* In2 P1 Sb1 (P1̄), arsenic at the phosphorus position (6-fold site), site fraction 1/9: OFR2 (remark: doubtful: it includes the strain energy of another functional's geometry) substitution energy -0.13 eV
* K2NaZnF6 (I4/m), Al substituting for Zn, 1 in 4: r2SCAN meta-GGA substitution energy -8.35 eV
* titanium selenide (Ti₅Se₄) (I4/m), lithium at the titanium position (12-fold site), site fraction 1/15: DFT (PBEsol) substitution energy 0.76 eV
* S1 Se7 Ta2 W2 (P3m1), antimony at the selenium position (site 3 of 7), site fraction 1/21: PET-MAD-S 1.6 (machine-learned potential) (remark: doubtful: it includes the strain energy of another functional's geometry) substitution energy 1.81 eV
* Sr-Ir-In compound SrIrIn₄ (Pmma), zinc at the indium position (next to 2 Ir), site fraction 1/16: optB88-vdW (remark: doubtful: it includes the strain energy of another functional's geometry) substitution energy -0.25 eV
* Al8C3N4 (R-3m), Se substituting for C (4-fold site), 1 in 12: r2SCAN meta-GGA substitution energy 1.35 eV
* Cd1 S2 Se3 Zn4 (Imm2), iodine at the sulfur position (next to 4 Zn), site fraction 1/6: DFT (PBEsol) (remark: doubtful) substitution energy 1.99 eV
* Ti-Nb-Ga-Al compound TiNbGaAl (Pmmm), manganese at the titanium position, site fraction 1/8: r2SCAN meta-GGA substitution energy 0.75 eV
* Au1 Bi1 O1 S1 (Cmme), magnesium at the bismuth position, site fraction 1/8: r2SCAN meta-GGA substitution energy -2.40 eV
* yttrium scandium selenide (Y₄ScSe₄) (I4/m), lanthanum at the yttrium position, site fraction 1/16: DFT (PBEsol) substitution energy -0.07 eV
* Zr-Ir-Ni compound ZrIr₂Ni (P4/mmm), cobalt at the nickel position, site fraction 1/8: r2SCAN meta-GGA substitution energy 0.40 eV
* LaCu2GeSi (I4mm), Bi substituting for Si, 1 in 5: r2SCAN meta-GGA substitution energy 0.68 eV
* titanium indium nitride (Ti₃InN) (C2/m), lead at the indium position, site fraction 1/6: r2SCAN meta-GGA substitution energy 0.36 eV
* titanium germanide (Ti₃Ge) (I4/mmm), silicon at the germanium position, site fraction 1/9: r2SCAN meta-GGA substitution energy -0.09 eV
* Sr-Ni-Al compound SrNi₃Al₂ (P6/mmm), germanium at the aluminum position, site fraction 1/12: r²SCAN+SOC substitution energy -0.09 eV
* Al1 F1 O4 Sr3 (I4/mcm), calcium at the strontium position (10-fold site), site fraction 1/12: HSE06 hybrid DFT (remark: doubtful: it includes the strain energy of another functional's geometry) substitution energy 0.37 eV